Calculations on tetragonal Li2Ce3P2O4 (space group I4/mmm, No. 139) (temperature: 300) with Boltzmann equation in PET-OMat, on a structure that the potential relaxed and DFT didn't yield a κC/(κP + κC) at 300 K (phonon BTE, ML potential) of 4 %, a τ_4ph⁻¹/τ_tot⁻¹ for heat-carrying phonons at T = 300 K (machine-learned potential, Boltzmann equation) of 6 % and a MFP below which phonons contribute 50% of κ_lat at 300 K (ML potential, BTE) of 12.4 nm.
With Boltzmann equation in PET-MAD, on a structure that the potential relaxed and DFT didn't, we obtain for hexagonal Ba3TiSiSe7 (space group P6_3, No. 173) (temperature: 300) a κC/(κP + κC) at 300 K (phonon BTE, ML potential) of 29 %, a τ_4ph⁻¹/τ_tot⁻¹ for heat-carrying phonons at T = 300 K (machine-learned potential, Boltzmann equation) of 10 %, a MFP below which phonons contribute 50% of κ_lat at 300 K (ML potential, BTE) of 4.4 nm, a lattice thermal conductivity along the a axis at 300 K from the Boltzmann transport equation with a machine learning interatomic potential of 0.41 W/m-K, a κL along b at 300 K (BTE, MLIP) of 0.41 W/m-K and a c-axis lattice thermal conductivity at 300 K from the Boltzmann transport equation with a machine-learned potential of 0.88 W/m-K.
Calculations on K2Se (space group Pnma) (temperature: 300) with Boltzmann equation in PET-MAD, on a structure that the potential relaxed and DFT didn't yield a κC/(κP + κC) at 300 K (phonon BTE, ML potential) of 28 %, a τ_4ph⁻¹/τ_tot⁻¹ for heat-carrying phonons at T = 300 K (machine-learned potential, Boltzmann equation) of 16 % and a MFP below which phonons contribute 50% of κ_lat at 300 K (ML potential, BTE) of 4.2 nm.
Calculations on trigonal Bi2UO6 (bismuth uranate) (space group P-3m1, No. 164) (temperature: 300) with Boltzmann equation in PET-OMat, on a structure that the potential relaxed and DFT didn't yield a κC/(κP + κC) at 300 K (phonon BTE, ML potential) of 18 %, a τ_4ph⁻¹/τ_tot⁻¹ for heat-carrying phonons at T = 300 K (machine-learned potential, Boltzmann equation) of 8 % and a MFP below which phonons contribute 50% of κ_lat at 300 K (ML potential, BTE) of 9.7 nm.
Calculations on chalcopyrite silver gallium disulfide (space group I-42d, No. 122) (temperature: 300) with Boltzmann equation in PET-MAD, on a structure that the potential relaxed and DFT didn't yield a κC/(κP + κC) at 300 K (phonon BTE, ML potential) of 13 %, a τ_4ph⁻¹/τ_tot⁻¹ for heat-carrying phonons at T = 300 K (machine-learned potential, Boltzmann equation) of 27 % and a MFP below which phonons contribute 50% of κ_lat at 300 K (ML potential, BTE) of 12.5 nm.
Calculations on rhombohedral CaLa2O2S2 (space group R-3m, No. 166) (temperature: 300) with Boltzmann equation in PET-MAD, on a structure that the potential relaxed and DFT didn't yield a κC/(κP + κC) at 300 K (phonon BTE, ML potential) of 2 %, a τ_4ph⁻¹/τ_tot⁻¹ for heat-carrying phonons at T = 300 K (machine-learned potential, Boltzmann equation) of 5 % and a MFP below which phonons contribute 50% of κ_lat at 300 K (ML potential, BTE) of 24.2 nm.
With Boltzmann equation in PET-MAD, on a structure that the potential relaxed and DFT didn't, we obtain for SrZnSbF (space group P4/nmm) (temperature: 300) a κC/(κP + κC) at 300 K (phonon BTE, ML potential) of 5 %, a τ_4ph⁻¹/τ_tot⁻¹ for heat-carrying phonons at T = 300 K (machine-learned potential, Boltzmann equation) of 9 % and a MFP below which phonons contribute 50% of κ_lat at 300 K (ML potential, BTE) of 15.7 nm.
Calculations on monoclinic Bi2MgPtO6 (space group P2_1/c, No. 14) (temperature: 300) with Boltzmann equation in PET-MAD, on a structure that the potential relaxed and DFT didn't yield a κC/(κP + κC) at 300 K (phonon BTE, ML potential) of 13 %, a τ_4ph⁻¹/τ_tot⁻¹ for heat-carrying phonons at T = 300 K (machine-learned potential, Boltzmann equation) of 5 % and a MFP below which phonons contribute 50% of κ_lat at 300 K (ML potential, BTE) of 38.9 nm.
With Boltzmann equation in PET-OMat, on a structure that the potential relaxed and DFT didn't, we obtain for Sm3Ga5TiO14 (space group P3) (temperature: 300) a κC/(κP + κC) at 300 K (phonon BTE, ML potential) of 41 %, a τ_4ph⁻¹/τ_tot⁻¹ for heat-carrying phonons at T = 300 K (machine-learned potential, Boltzmann equation) of 9 %, a MFP below which phonons contribute 50% of κ_lat at 300 K (ML potential, BTE) of 5.8 nm, a lattice thermal conductivity along the a axis at 300 K from the Boltzmann transport equation with a machine learning interatomic potential of 1.16 W/m-K, a κL along b at 300 K (BTE, MLIP) of 1.16 W/m-K and a c-axis lattice thermal conductivity at 300 K from the Boltzmann transport equation with a machine-learned potential of 1.87 W/m-K.
Calculations on orthorhombic LiGeON (space group Pnma, No. 62) (temperature: 300) with Boltzmann equation in PET-MAD, on a structure that the potential relaxed and DFT didn't yield a κC/(κP + κC) at 300 K (phonon BTE, ML potential) of 1 %, a τ_4ph⁻¹/τ_tot⁻¹ for heat-carrying phonons at T = 300 K (machine-learned potential, Boltzmann equation) of 6 % and a MFP below which phonons contribute 50% of κ_lat at 300 K (ML potential, BTE) of 60.5 nm.
Calculations on tetragonal CuInGe2P4 (space group I-4, No. 82) (temperature: 300) with Boltzmann equation in PET-MAD, on a structure that the potential relaxed and DFT didn't yield a κC/(κP + κC) at 300 K (phonon BTE, ML potential) of 1 %, a τ_4ph⁻¹/τ_tot⁻¹ for heat-carrying phonons at T = 300 K (machine-learned potential, Boltzmann equation) of 12 % and a MFP below which phonons contribute 50% of κ_lat at 300 K (ML potential, BTE) of 237.2 nm.
Calculations on Cs3BiS4 (space group R3c) (temperature: 300) with Boltzmann equation in PET-MAD, on a structure that the potential relaxed and DFT didn't yield a κC/(κP + κC) at 300 K (phonon BTE, ML potential) of 37 %, a τ_4ph⁻¹/τ_tot⁻¹ for heat-carrying phonons at T = 300 K (machine-learned potential, Boltzmann equation) of 12 % and a MFP below which phonons contribute 50% of κ_lat at 300 K (ML potential, BTE) of 3.0 nm.
With Boltzmann equation in PET-MAD, on a structure that the potential relaxed and DFT didn't, we obtain for monoclinic Rb3GaS3 (space group C2/m, No. 12) (temperature: 300) a κC/(κP + κC) at 300 K (phonon BTE, ML potential) of 18 %, a τ_4ph⁻¹/τ_tot⁻¹ for heat-carrying phonons at T = 300 K (machine-learned potential, Boltzmann equation) of 10 % and a MFP below which phonons contribute 50% of κ_lat at 300 K (ML potential, BTE) of 12.4 nm.
Calculations on orthorhombic Rb2Pd3Te4 (space group Fddd, No. 70) (temperature: 300) with Boltzmann equation in PET-OMat, on a structure that the potential relaxed and DFT didn't yield a κC/(κP + κC) at 300 K (phonon BTE, ML potential) of 26 %, a τ_4ph⁻¹/τ_tot⁻¹ for heat-carrying phonons at T = 300 K (machine-learned potential, Boltzmann equation) of 22 % and a MFP below which phonons contribute 50% of κ_lat at 300 K (ML potential, BTE) of 6.3 nm.
Calculations on NaZnP (space group P63/mmc) (temperature: 300) with Boltzmann equation in PET-MAD, on a structure that the potential relaxed and DFT didn't yield a κC/(κP + κC) at 300 K (phonon BTE, ML potential) of 4 %, a τ_4ph⁻¹/τ_tot⁻¹ for heat-carrying phonons at T = 300 K (machine-learned potential, Boltzmann equation) of 25 % and a MFP below which phonons contribute 50% of κ_lat at 300 K (ML potential, BTE) of 9.8 nm.
With Boltzmann equation in PET-OMat, on a structure that the potential relaxed and DFT didn't, we obtain for VPtAl (space group F-43m) (temperature: 300) a κC/(κP + κC) at 300 K (phonon BTE, ML potential) of 0.0 %, a τ_4ph⁻¹/τ_tot⁻¹ for heat-carrying phonons at T = 300 K (machine-learned potential, Boltzmann equation) of 5 % and a MFP below which phonons contribute 50% of κ_lat at 300 K (ML potential, BTE) of 237.0 nm.